Q: What does DFT-PBE give for B1 MgS?
A: The effective mass of electrons is 0.34 mₑ.

Q: What does DFT-PBEsol give for hexagonal MoSeTe in P-6m2, #187 (+0.75% biaxial strain in the (0001) plane) (remark: doubtful: the gap is so narrow that the bands may be inverted)?
A: The effective mass of electrons is 0.67 mₑ.

Task: estimate the PBEsol+D3 result for trigonal Mg₂CdZn₃O₆ in P3m1, #156 (+2% biaxial strain in the (11-20) plane, other dimensions held).
Answer: effective mass of electrons 0.23 mₑ

Task: estimate the DFT-PBEsol result for MgHF in F-43m (remark: doubtful).
Answer: effective mass of electrons 0.46 mₑ

Q: What does DFT-PBEsol give for rhombohedral Ga₂InN₃ in R3, #146 (+1.6% uniaxial strain along [0001])?
A: The effective mass of electrons is 0.09 mₑ.

Q: What does vdW-DF-cx give for BaSr2Sn3O9 in P4/mmm?
A: The effective mass of electrons is 0.17 mₑ.

Q: What does PBE+D3(BJ) give for trigonal NaSbCl₂I₂ in P3m1, #156?
A: The effective mass of electrons is 0.93 mₑ.

Q: What does DFT-r2SCAN give for orthorhombic Tl₂PbO₃ in Cmcm, #63?
A: The effective mass of electrons is 0.15 mₑ.

Task: estimate the DFT-r2SCAN result for monoclinic InGaAl₂P₄ in Pm, #6 (-1.5% uniaxial strain along [010]) (remark: doubtful).
Answer: effective mass of electrons 0.36 mₑ

Q: What does GFN1-xTB (tight binding) give for hexagonal WMoS₂Se₂ in P-6m2, #187?
A: The effective mass of electrons is 0.59 mₑ.

Task: estimate the GFN1-xTB (tight binding) result for hexagonal WMoS₄ in P-6m2, #187 (-2.4% biaxial strain in the (0001) plane) (remark: doubtful: it relaxed to a cell whose proportions differ from the given one's by over 8%).
Answer: effective mass of electrons 1.12 mₑ

Q: What does DFT-PBEsol give for cubic Mg₄SnSiO₈ in F-43m, #216?
A: The effective mass of electrons is 0.31 mₑ.

Q: What does DFT-r2SCAN give for MgZnSn2O6 in R3 (on the lattice of MgZnGe2O6)?
A: The effective mass of electrons is 0.32 mₑ.

Task: estimate the DFT-r2SCAN result for SrPbTi2O6 in P4/mmm (+0.75% biaxial strain in the (001) plane) (remark: doubtful: the result may have an error that comes from the set-up or the analysis).
Answer: effective mass of electrons 0.68 mₑ

Task: estimate the DFT (LDA) result for tetragonal Pb₂TiHfO₆ in P4/mmm, #123 (remark: doubtful).
Answer: effective mass of electrons 0.69 mₑ

Task: estimate the DFT-r2SCAN result for trigonal CsSbP₂O₈ in P-3, #147.
Answer: effective mass of electrons 1.05 mₑ

Task: estimate the DFT-PBEsol result for rhombohedral Ga₅AlP₂As₄ in R3, #146 (at 6 GPa) (remark: doubtful).
Answer: effective mass of electrons 0.15 mₑ

Task: estimate the PBE+D3 result for monoclinic AgHgAsS₃ in Cc, #9 (+0.5% biaxial strain in the (001) plane).
Answer: effective mass of electrons 0.54 mₑ

Task: estimate the optB88-vdW result for a two-dimensional (2D) nanosheet of In₂SeS (+0.5% biaxial strain in its plane).
Answer: effective mass of electrons 0.21 mₑ

Q: What does PBEsol+D3 give for rhombohedral Mg₂Zn₃O₅ in R3m, #160 (-2% uniaxial strain along [0001])?
A: The effective mass of electrons is 0.22 mₑ.

Task: estimate the DFT-PBE result for trigonal PbSi₅C₆ in P3m1, #156 (remark: doubtful: the gap is so narrow that the bands may be inverted).
Answer: effective mass of electrons 0.41 mₑ

Q: What does DFT (LDA) give for WSSe in Cm (+1.6% biaxial strain in the (100) plane, other dimensions held)?
A: The effective mass of electrons is 0.50 mₑ.

Q: What does DFT (LDA) give for orthorhombic LaTaO₄ (+0.5% biaxial strain in the (001) plane)?
A: The effective mass of electrons is 1.12 mₑ.

Q: What does DFT-r2SCAN give for TiO2 in P3221 (+1.6% uniaxial strain along [1-100], other dimensions held)?
A: The effective mass of electrons is 1.20 mₑ.
As measured, unstrained TiO2 (anatase, I41/amd) has an electron mass of 1 m_e (single crystal).

Task: estimate the DFT-PBEsol result for Hf2SSe3 in P-3m1 (P-3m1 order with 25% unlike pairs) (remark: doubtful: the gap is so narrow that the bands may be inverted).
Answer: effective mass of electrons 0.41 mₑ

Q: What does revPBE give for orthorhombic Sr₂HfTiO₆ in Pmm2, #25 (+0.75% uniaxial strain along [100])?
A: The effective mass of electrons is 1.41 mₑ.

Q: What does DFT (LDA) give for a two-dimensional (2D) nanosheet of Bi₂Te₂Se (+0.75% biaxial strain in its plane)?
A: The effective mass of electrons is 0.08 mₑ.

Task: estimate the DFT-PBE result for tetragonal BaPbTi₂O₆ in P4/mmm, #123 (remark: doubtful).
Answer: effective mass of electrons 0.67 mₑ

Q: What does DFT-r2SCAN give for HfSiO4 in P2 (-2.25% uniaxial strain along [010], other dimensions held)?
A: The effective mass of electrons is 0.60 mₑ.

Task: estimate the DFT-r2SCAN result for monoclinic Y₄N₃F₃ in C2, #5.
Answer: effective mass of electrons 0.60 mₑ

Q: What does LAK give for tetragonal Ba₂PbTi₃O₉ in P4/mmm, #123 (at 5 GPa)?
A: The effective mass of electrons is 0.69 mₑ.

Q: What does MS2 give for trigonal GaAlAs₂ in P3m1, #156 (at 2 GPa)?
A: The effective mass of electrons is 0.15 mₑ.